{"compound": "a-InGaZnO4 terminated by OH at an areal density of 6.9 nm⁻²", "system": "band of the bend of OH bonded to Ga and In (mixed with the bend of OH bonded to two Zn; the 3rd highest in wavenumber of 3 such; 2 modes per cell) at the reacting site before the step O-H* + O-SiH2(NEt2)* → (O)2SiH2* + HNEt2 (earlier: SiH2(NEt2)2 binds at O-H and loses NEt2 as HNEt2), cell area 1.2 nm²", "method": "GGA-PBEsol", "remark": "not checked against measurements; one small patch, and a learned potential made the glass; rough, from few k-points", "infrared intensity (per cell, summed over both in-plane directions) [km/mol]": 98}
{"compound": "(101)-oriented alpha-cristobalite SiO2 with 4.9 Q3 Si-OH surface sites per nm²", "system": "band of the Si-O stretch of O bonded to Hf and Si (mixed with the umbrella of SiH3 bonded to O; antisymmetric Hf-O stretch of O bonded to Hf and Si; the lower in wavenumber of 2 such; one mode per cell) at the reacting site after the step Hf-O-H* + SiH3(NiPr2) → Hf-O-SiH3* + HNiPr2 (earlier: HfCl4 binds at O-H and loses Cl as HCl, then H2O replaces the grafted group's Cl with OH, releasing HCl (three times)), cell area 1.6 nm²", "method": "GGA-PBEsol", "remark": "not checked against measurements; the product may have lower forms; rough, from few k-points", "infrared intensity (per cell, summed over both in-plane directions) [km/mol]": 16}
{"compound": "β-Si3N4(0001) with 6.0 NH2/nm² and 6.0 NH/nm²", "system": "band of the rock of CH3 bonded to C (mixed with the skeletal bend at Mo bonded to four N; the 4th highest in wavenumber of 4 such; one mode per cell) at the reacting site after the step N-H* + Mo(NtBu)2(NMe2)2 → N-Mo(NtBu)2(NMe2)* + HNMe2, cell area 1.5 nm²", "method": "rev-vdW-DF2", "remark": "not checked against measurements; the product may have lower forms; less sure, as it couples to atoms that were held", "infrared intensity (per cell, field normal to the surface) [km/mol]": 0.0}
{"compound": "bare Mo(110)", "system": "band of the C-H stretch of CH3 bonded to Mo and Si (the 2nd highest in wavenumber of 3 such; one mode per cell) at the reacting site after the step SiHMe3 → SiMe3* + H*, 1.1 nm² cell", "method": "GGA-PBEsol", "remark": "not checked against measurements; the product may have lower forms", "infrared intensity (per cell, field normal to the surface) [km/mol]": 0.3}
{"compound": "clean alpha-Al2O3 (0001)", "system": "band of the antisymmetric Si-C stretch of CH3 bonded to Si (mixed with the rock of CH3 bonded to Si; the lower in wavenumber of 2 such; one mode per cell) at the reacting site after the step SiMe2(NMe2)2 → SiMe2(NMe2)* + NMe2*, cell area 1.4 nm²", "method": "GGA-PBEsol", "remark": "not checked against measurements; other bonds also changed, which the equation doesn't show; the product may have lower forms", "infrared intensity (per cell, field normal to the surface) [km/mol]": 0.0}
{"compound": "(111)-oriented silicon with hydrogen surface termination outside the reaction site", "system": "band of the Si-H stretch of SiH bonded to three Si (2 modes per cell) at the reacting site after the step SiHCl3(g) → SiHCl2* + Cl* (at two neighbouring top atoms (bare Si and bare Si)), cell area 1.2 nm²", "method": "GGA-PBEsol", "remark": "not checked against measurements; the product may have lower forms", "infrared intensity (per cell, field normal to the surface) [km/mol]": 7.1}
{"compound": "hydroxylated monoclinic HfO2(001), with 7.6 bridging OH per nm²", "system": "band of the antisymmetric Mo-O stretch of O bonded to two Hf and Mo (mixed with the skeletal bend at Hf bonded to seven O; skeletal bend at Mo bonded to five O; the higher in wavenumber of 2 such; one mode per cell) at the reacting site after the step O-H* + O-MoO2Cl* → (O)2MoO2* + HCl (earlier: MoO2Cl2 binds at O-H and loses Cl as HCl), 1.1 nm² cell", "method": "GGA-PBEsol", "remark": "not checked against measurements; the product may have lower forms; less sure, as it couples to atoms that were held", "infrared intensity (per cell, field normal to the surface) [km/mol]": 6.3}
{"compound": "bare Ru(0001)", "system": "band of the Ru-Ti stretch of Ti bonded to three Cl and Ru (mixed with the Ti-Cl stretch of Cl bonded to two Ru and Ti; one mode per cell) at the reacting site after the step TiCl4 → TiCl3* + Cl*, 1.0 nm² cell", "method": "r2SCAN+rVV10", "remark": "not checked against measurements; the product may have lower forms", "infrared intensity (per cell, field normal to the surface) [km/mol]": 3.3}